DFT results

Calculations on HBr adsorbed on the bare a-HfO₂ surface (a = amorphous) (coverage 0.84 per nm², intact) with r2SCAN+rVV10 (remark: one small patch, and a learned potential made the glass; at best metastable, as a reacted form is lower in r2SCAN+rVV10) yield a shortest bond length between an Br atom of the adsorbate and an Hf atom of the surface of 2.93 Å and a largest change in Br-H bond length on adsorption of 0.008 Å.